According to harmonic transition-state theory on RPBE//rev-vdW-DF2, CH3C(CH2)N* + O* → CH3C(CH)N* + OH* on Mo(321) has a log10 of the forward rate constant in site⁻¹ s⁻¹ at 200 °C and unit coverages of 4.2, a log10 of the forward rate constant in site⁻¹ s⁻¹ at 300 °C and unit coverages of 6.0, a log10 of the forward rate constant in site⁻¹ s⁻¹ at 400 °C and unit coverages of 7.2 and a log10(k_rev/s⁻¹) at 300 °C, per site at unit coverages of 5.0. At the harmonic transition-state theory on optB88-vdW//rev-vdW-DF2 level, the reaction ZnCl* + H* → Zn* + HCl* on Ru(0001) (remark: the same calculation in rev-vdW-DF2 missed its lab check on barriers) shows a log10 of the forward rate constant in site⁻¹ s⁻¹ at 200 °C and unit coverages of -2.1, a log10 of the forward rate constant in site⁻¹ s⁻¹ at 300 °C and unit coverages of 0.7, a log10 of the forward rate constant in site⁻¹ s⁻¹ at 400 °C and unit coverages of 2.6 and a log10(k_rev/s⁻¹) at 300 °C, per site at unit coverages of 12.1.